Computed values

According to binary-encounter-Bethe (BEB) theory on G0W0 levels//ωB97X-D3(BJ), gaseous AsH(NH2) (name: amidohydridoarsenic) (remark: not checked against measurements) has a total ionisation cross section σ_ion for 50 eV electrons of 7.43 Å², a total ionisation cross section σ_ion for 70 eV electrons of 7.54 Å², a total ionisation cross section σ_ion for 100 eV electrons of 7.09 Å², a total ionisation cross section σ_ion for 200 eV electrons of 5.37 Å², a total ionisation cross section σ_ion for 500 eV electrons of 3.04 Å² and a total ionisation cross section σ_ion for 1000 eV electrons of 1.81 Å².
At the binary-encounter-Bethe (BEB) theory on Hartree-Fock orbitals with an ωB97M-V threshold level, gaseous ScF (name: scandium monofluoride) (remark: not checked against measurements; its ionization threshold is unsure; spin-contaminated) shows a total ionisation cross section σ_ion for 50 eV electrons of 5.87 Å², a total ionisation cross section σ_ion for 70 eV electrons of 5.85 Å² and a total ionisation cross section σ_ion for 100 eV electrons of 5.54 Å².
At the binary-encounter-Bethe (BEB) theory on G0W0 levels//ωB97X-D3(BJ) level, gaseous FeCp(CO)2 (name: dicarbonyl(cyclopentadienyl)iron) (remark: not checked against measurements) shows a total ionisation cross section σ_ion for 50 eV electrons of 19.5 Å², a total ionisation cross section σ_ion for 70 eV electrons of 21.3 Å², a total ionisation cross section σ_ion for 100 eV electrons of 21.5 Å², a total ionisation cross section σ_ion for 200 eV electrons of 18.2 Å², a total ionisation cross section σ_ion for 500 eV electrons of 11.3 Å² and a total ionisation cross section σ_ion for 1000 eV electrons of 7.03 Å².
At the binary-encounter-Bethe (BEB) theory on Hartree-Fock orbitals with an ωB97M-V threshold level, gaseous Mo(acac)3 (name: tris(acetylacetonato)molybdenum) (remark: not checked against measurements) shows a total ionisation cross section σ_ion for 50 eV electrons of 42.6 Å², a total ionisation cross section σ_ion for 70 eV electrons of 46.4 Å², a total ionisation cross section σ_ion for 100 eV electrons of 46.2 Å², a total ionisation cross section σ_ion for 200 eV electrons of 38.0 Å², a total ionisation cross section σ_ion for 500 eV electrons of 22.9 Å² and a total ionisation cross section σ_ion for 1000 eV electrons of 14.0 Å².
According to binary-encounter-Bethe (BEB) theory on G0W0 levels//ωB97X-D3(BJ), gaseous LaEt3 (name: triethyllanthanum) (remark: not checked against measurements) has a total ionisation cross section σ_ion for 50 eV electrons of 26.0 Å², a total ionisation cross section σ_ion for 70 eV electrons of 26.7 Å², a total ionisation cross section σ_ion for 100 eV electrons of 25.4 Å², a total ionisation cross section σ_ion for 200 eV electrons of 19.4 Å², a total ionisation cross section σ_ion for 500 eV electrons of 11.1 Å² and a total ionisation cross section σ_ion for 1000 eV electrons of 6.64 Å².
According to binary-encounter-Bethe (BEB) theory on G0W0 levels//ωB97X-D3(BJ), gaseous Cu(Me-amd)2 (name: bis(N,N'-dimethylacetamidinato)copper) (remark: not checked against measurements) has a total ionisation cross section σ_ion for 50 eV electrons of 33.4 Å², a total ionisation cross section σ_ion for 70 eV electrons of 35.7 Å², a total ionisation cross section σ_ion for 100 eV electrons of 35.2 Å², a total ionisation cross section σ_ion for 200 eV electrons of 28.9 Å², a total ionisation cross section σ_ion for 500 eV electrons of 17.6 Å² and a total ionisation cross section σ_ion for 1000 eV electrons of 10.9 Å².
At the binary-encounter-Bethe (BEB) theory on G0W0 levels//ωB97X-D3(BJ) level, gaseous SnMe2I (name: iododimethyltin) (remark: not checked against measurements) shows a total ionisation cross section σ_ion for 50 eV electrons of 16.7 Å², a total ionisation cross section σ_ion for 70 eV electrons of 16.6 Å², a total ionisation cross section σ_ion for 100 eV electrons of 15.3 Å², a total ionisation cross section σ_ion for 200 eV electrons of 11.3 Å², a total ionisation cross section σ_ion for 500 eV electrons of 6.26 Å² and a total ionisation cross section σ_ion for 1000 eV electrons of 3.70 Å².